Calculated properties

At the DFT-r2SCAN level, an Ar interstitial defect in cubic palladium (Pd) (Fm-3m, cubic) (another low-energy site, Ar kicks out an Pd and takes its site, Ar next to 13 Pd, host Pd displaced off lattice sites, 0.06 Å from the nearest ideal Pd site) (remark: not checked against measurements; run without spin, though r2SCAN would give the crystal moments; the small cell strains the interstitial, raising its energy) shows an energy above the r2SCAN most stable configuration, 13-fold Pd-coordinated Ar with host Pd shifted from its lattice positions, ZPE not included of 0.06 eV.
At the r2SCAN+rVV10 on rescaled r2SCAN geometries level, interstitial O in Ta5N6 (P63/mcm) (another low site, O next to 4 Ta and 6 N, 1.79 Å from the nearest ideal Ta site) (remark: not checked against measurements; the real crystal is probably full of vacancies, unlike this ideal one) shows a relative energy E_rel with respect to the site most favoured by r2SCAN (O with 3 Ta and 4 N neighbours, no zero-point correction) of 0.04 eV.
At the DFT-r2SCAN level, interstitial P in MoN (Pnma) (another low site, P takes a site of N and pushes that atom out, P next to 6 Mo and 7 N, host N displaced off the lattice sites, 0.07 Å from the nearest ideal N site) (remark: not checked against measurements; the small cell strains the interstitial, raising its energy) shows an energy relative to the most stable r2SCAN site (P with 6 Mo and 7 N neighbors, host N displaced off the lattice sites) excluding zero-point energy of 0.03 eV.
At the DFT-r2SCAN level, a S interstitial defect in orthorhombic dimolybdenum carbide (Mo2C) (Pbcn, orthorhombic) (another low-lying site, S displaces C and occupies its site, adjacent to 6 Mo (host C off the lattice sites), 0.06 Å from the nearest ideal C site) (remark: not checked against measurements; the lowest interstitial has a host atom off its site, which may take a high barrier to reach) shows a relative energy above the r2SCAN lowest-energy site, where S has 6 Mo nearest neighbors and host C atoms are relaxed off their lattice sites, no ZPE of 0.07 eV.
According to DFT-r2SCAN, interstitial Ar in RhSi (Pnma) (another low site, Ar takes a site of Si and pushes that atom out, Ar next to 6 Rh and 1 Si, host Si displaced off the lattice sites, 0.51 Å from the nearest ideal Si site) (remark: not checked against measurements; the small cell strains the interstitial, raising its energy) has an energy relative to the most stable r2SCAN site (Ar with 4 Rh and 3 Si neighbors, host Si displaced off the lattice sites) excluding zero-point energy of 0.13 eV.
According to PBEsol on rescaled r2SCAN geometries, a C interstitial defect in trigonal ditantalum nitride (Ta2N) (P-31m, trigonal) (another low site, C next to 6 Ta, host N displaced off the lattice sites, 2.14 Å from the nearest ideal Ta site) (remark: not checked against measurements; the lowest interstitial has a host atom off its site, which may take a high barrier to reach) has a relative energy above the r2SCAN lowest-energy site, where C has 6 Ta nearest neighbors and host N atoms are relaxed off their lattice sites, no ZPE of 0.06 eV.
At the PBEsol on rescaled r2SCAN geometries level, interstitial S in Pt (Fm-3m) (another low site, S next to 6 Pt, 1.97 Å from the nearest ideal Pt site) (remark: not checked against measurements; run without spin, though r2SCAN would give the crystal moments; the small cell strains the interstitial, raising its energy) shows an energy above the r2SCAN ground-state configuration (S coordinated by 4 Pt, ZPE not included) of -0.03 eV.
According to r2SCAN+rVV10 on rescaled r2SCAN geometries, a F interstitial defect in tetragonal Ta4N3 (I4/mmm, tetragonal) (competing low-energy geometry, F_N plus the kicked-out N in an off-lattice position, F coordination: 5 Ta + 4 N, d(F–nearest ideal N site) = 0.66 Å) (remark: not checked against measurements) has a relative energy E_rel with respect to the site most favoured by r2SCAN (F with 5 Ta and 3 N neighbours, no zero-point correction) of 0.07 eV.